Within r²SCAN, MnPt4CoNi3 (space group Imm2) (+3% biaxial strain in the (001) plane, other dimensions held) is found to have an electronic DOS in a window of about ±0.2 eV centered on the Fermi energy of 0.766 states/eV per atom, a spin polarisation of the electronic states near the Fermi level of -32.94 %, a largest atomic spin magnetic moment of 3.999 μB, a strain energy of 31.02 meV/atom and a mean biaxial stress (tension positive) of 11.48 GPa.
Within MS2, In3AlN3Sb (space group P3m1) is found to have an electronic DOS in a window of about ±0.2 eV centered on the Fermi energy of 0.184 states/eV per atom.
Within PBEsol, InGa5P3Sb3 (space group P3m1) is found to have a calculated band gap E_g of 0.00 eV.
Within PET-OMat-S (machine-learned potential), TaMoCo5Pt (space group P1) is found to have a mean atomic volume of 12.5 Å3/atom.
Within r²SCAN, Mg3Cu2Cd2P4 (space group P-3m1) is found to have a ρ of 4.719 g/cm³, an avg. NN distance r_NN of 2.533 angstrom, a unit cell dimension a of 4.008 angstrom, a unit-cell parameter c of 13.88 angstrom and an average distance from the Cd site to its 7 nearest neighbors of 2.800 angstrom.
Within PBEsol, tetragonal Nb5Ge3 (at 15 GPa) is found to have a mean atomic volume of 15.4 Å3/atom.
Within SCAN+rVV10, Tl2SbBi (space group F-43m) (remark: doubtful: it includes the strain energy of another functional's geometry) is found to have a relative energy vs. P-4m2 ordering of 0.952 meV/atom.
Within r²SCAN, Fe3Co2Pt (space group P-3m1) is found to have a magnetic moment of 2.27 μ_B/atom.
Within r²SCAN, SrIr2In9 (space group P6/mmm) (-1.2% biaxial strain in the (11-20) plane) is found to have a mean atomic volume of 24.2 Å3/atom.
Within v2-sregTM, LiO2 (space group P4_2/mnm) is found to have an electronic DOS in a window of about ±0.2 eV centered on the Fermi energy of 0.899 states/eV per atom.
Within LDA, C12H12N2Se2 (space group P-1) (at 3 GPa) is found to have a m_e* of 1.28 m_e.
Sc2CoSi2 (space group C2/m) was studied in PBE, where its formation enthalpy equals -0.84 eV atom⁻¹.
Within HSE06, CsNaTlPO4 (space group I-4) is found to have a calculated band gap E_g of 4.84 eV.
Within HISS, Mg6AgGa2 (space group P-62m) is found to have an elastic stiffness coefficient c33 of 64.93 GPa, an elastic stiffness coefficient c44 of 21.95 GPa, an isotropic Poisson ratio (VRH) of 0.260, an isotropic aggregate V_P of 4.920 km s⁻¹, an aggregate shear-wave velocity V_S of 2.800 km s⁻¹ and a θ_D from the mean sound velocity of 341.5 K.
MgIr2O6 (space group Cmmm) was studied in LAK, where its electronic DOS in a window of about ±0.4 eV centered on the Fermi energy equals 0.461 states/eV per atom.
Within PBEsol, Ta3WCo8 (space group R3m) (spins ferromagnetic) is found to have an electronic DOS in a window of about ±0.4 eV centered on the Fermi energy of 1.463 states/eV per atom, a spin polarisation of the electronic states near the Fermi level of -7.93 % and a largest atomic spin magnetic moment of 0.312 μB.